{"formula": "Ba2 O9 Sr1 Ti3", "sg": "No. 6", "case": "neutral Ti vacancy (site 2 of 2), periodic cell with 30 atoms", "xc": "r2SCAN", "average outward displacement of the defect's nearest neighbors [Å]": 0.167, "maximum host-atom displacement Δr_max [Å]": 0.317}
{"formula": "N1 Ti1", "sg": "No. 139", "case": "+2.25% biaxial strain in the (001) plane", "xc": "optB88-vdW", "D(E) averaged from about 0.4 eV below to about 0.4 eV above E_F [states/eV per atom]": 0.460}
{"formula": "N3 Nb1 Ta5", "sg": "No. 8", "xc": "PET-OMAD-S (machine-learned potential)", "S-wave velocity of the polycrystalline material [km s⁻¹]": 2.893, "θ_D from the mean sound velocity [K]": 407.9}
{"formula": "B1 Fe1", "sg": "No. 62", "case": "(001) face, 4.0 Å slab", "xc": "PBEsol", "D(E) averaged from about 0.2 eV below to about 0.2 eV above E_F [states/eV per atom]": 0.414, "DOS spin polarization near E_F [%]": -34.72, "maximum spin magnetic moment on a single atom [μ_B]": 2.299}
{"formula": "ordered Zn0.5Hg0.5Te", "sg": "No. 160", "case": "(11-20) face, 6.8 Å slab", "xc": "PBE", "nearest-neighbor distance averaged over all atoms [Å]": 2.686, "film thickness t from the outermost nuclear positions [Å]": 5.080, "minimum interatomic distance [Å]": 2.624}
{"formula": "CuAu-ordered AlGaAs2", "sg": "P-4m2", "xc": "MACE-MPA-0 (machine-learned potential)", "V/N [Å³ per atom]": 23.6}
{"formula": "ordered Ga0.6Al0.4N", "sg": "No. 119", "case": "Si-for-Ga substitution (site 2 of 2), sublattice concentration 1/15", "xc": "SevenNet-0 (machine-learned potential)", "substitution energy [eV]": -1.45}
{"formula": "Ti4Al2CN", "sg": "P-3m1", "case": "(10-10) surface, 5.2 Å film", "xc": "SevenNet-l3i5 (machine-learned potential)", "E_surf [J m-2]": 1.91}
{"formula": "ordered GeS0.25Se0.5Te0.25", "sg": "No. 6", "case": "neutral S on the Se site (site 1 of 2), 32-atom cell, μ_i = μ_i(pure element)", "xc": "PET-MAD-S 1.6 (machine-learned potential)", "remark": "doubtful: it includes the strain energy of another functional's geometry", "defect formation energy [eV]": -0.08}
{"formula": "wurtzite GaP", "case": "(10-10) face, 13.2 Å slab", "xc": "HSE06@PBE", "ionization potential [eV]": 5.60, "measured": "GaP (F-43m): ionisation energy = 6.01 eV"}
{"formula": "InGa2P3", "sg": "Cmc21", "case": "(110) surface, 11.6 Å film", "xc": "HSE06@PBE", "theoretical smallest valence-to-conduction band gap at the same k-point [eV]": 2.380}
{"formula": "ordered In0.4Ga0.6P0.2As0.8", "sg": "No. 8", "case": "Si-for-Ga substitution (site 2 of 3), sublattice concentration 1/9", "xc": "r2SCAN", "remark": "doubtful", "substitution energy [eV]": 1.46}
{"formula": "Au1 Cu1 In8", "sg": "No. 21", "case": "(010) face, 18.3 Å slab", "xc": "AM05", "vacuum work function [eV]": 3.69}
{"formula": "Ba2 O6 Sn1 Zr1", "sg": "No. 123", "xc": "MACE-MPA-0 (machine-learned potential)", "V/N [Å³ per atom]": 15.0}
{"formula": "NaCuO2", "sg": "Cmcm", "case": "neutral Na interstitial, 32-atom cell", "xc": "PBEsol", "maximum host-atom displacement Δr_max [Å]": 0.395}
{"formula": "Mo1 S1 Se1", "case": "freestanding sheet", "xc": "PBE", "nearest-neighbor distance averaged over all atoms [Å]": 2.453, "vertical height h between the lowest and highest atoms [Å]": 3.448, "a-axis lattice constant [Å]": 5.625, "average distance from S to its 3 nearest neighbors [Å]": 2.410, "average distance from Se to its 3 nearest neighbors [Å]": 2.546}